| compound | symmetry | system | theory | volume [Å³/atom] |
|---|---|---|---|---|
| NaTbSe2 | R-3m | ε_biax = -3% in the (11-20) plane | PBEsol | 24 |
| Au2Al3 | P-3m1 | - | EAM (force field) | 19 |